First-principles data

We ran GAM on tetragonal Al3MoRu2 [P4/mmm, no. 123] (keeping the Ti3MoRu2 lattice) and found that its D(E) averaged from about 0.2 eV below to about 0.2 eV above EF is 0.881 states/eV per atom, its Hill shear modulus is 82.99 GPa, its Young's modulus (Voigt–Reuss–Hill average) is 208.2 GPa, its elastic stiffness c11 is 203.7 GPa, its elastic stiffness c12 is 106.6 GPa and its elastic stiffness c13 is 108.7 GPa. When tetragonal LiIn3P2Te2 [P-4m2, no. 115] is calculated with DFT (PBEsol), the hole conductivity effective mass (directional harmonic mean) is 0.230 m0, the Hill shear modulus is 15.78 GPa, the Young's modulus (Voigt–Reuss–Hill average) is 42.04 GPa, the elastic stiffness c11 is 81.49 GPa and the elastic stiffness c12 is 18.15 GPa. We ran PBEsol+DMFT on orthorhombic Co6Zn2CdSi3 [Cmmm, no. 65] and found that its maximum PM-phase persistent d-shell moment is 0.164 μB, its maximum instantaneous local moment of a d shell is 1.319 μB and its quasiparticle mass enhancement is 1.423. We ran MACE-MPA-0 (machine-learned potential) on tetragonal CuNi5Sb2 [I4/mmm, no. 139] and found that its V/N is 13 A^3/atom. We ran r²SCAN+rVV10 on rhombohedral ScGe2BiSe5 [R3m, no. 160] (remark: doubtful: the result may have an error that comes from the set-up or the analysis) and found that its mean first-shell distance ⟨R⟩ for the Se site is 2.768 Å. We ran HSE06+D3 on monoclinic C2H9N4O4Bi [Cc, no. 9] and found that its calculated lowest direct band-gap energy E_dir is 4.884 eV and its hole conductivity effective mass (directional harmonic mean) is 2.589 m0. We ran M06-SX on trigonal Ba3Mg4Zn2Sb6 [P31m, no. 157] (-2.4% [11-20] uniaxial strain, lateral dimensions fixed) and found that its calculated lowest direct band-gap energy E_dir is 1.330 eV. When tetragonal Sb3Ga2N5 [I-4m2, no. 119] is calculated with DFT (LDA) (remark: doubtful: it includes the strain energy of another functional's geometry), the formation enthalpy is 0.1 eV atom⁻¹. When InS [Pnnm] is calculated with DFT (r2SCAN), the optical transition energy (median) is 4.637 eV. When Cs4IrS4 [C2/m] is calculated with DFT (r2SCAN) (remark: not the ground state), the Debye temperature from elastic constants is 130.7 K. When monoclinic Ag2YGaGeO6 [C2, no. 5] (under 6 GPa pressure) is calculated with DFT (PBEsol), the me* is 0.48 m0. We ran DFT (r2SCAN) on pyrochlore Lu2V2O7 [Fd-3m] (spins alternating (001) planes) and found that its calculated E_gap is 0.3 eV. We ran AM05 on Rh2Ga2Ge [P-3m1] (remark: doubtful: it includes the strain energy of another functional's geometry) and found that its formation enthalpy is -0.5 eV atom⁻¹. We ran DFT (r2SCAN) on layered perovskite Sr2Nb2O7 [Cmc2_1, no. 36] (biaxially strained by -3% in the (001) plane) and found that its ΔE vs. the undeformed cell is 15.33 meV atom⁻¹ and its half-trace of the in-plane stress tensor (compression negative) is -5.559 GPa. When tetragonal Ba5Bi2O2 [P4/mmm, no. 123] is calculated with SevenNet-0 (machine-learned potential), the V/N is 36 A^3/atom. We ran SCAN+rVV10 on rhombohedral perovskite KNbO3 (biaxially strained by -3% in the (11-20) plane) (remark: doubtful) and found that its hole conductivity effective mass (directional harmonic mean) is 1.472 m0.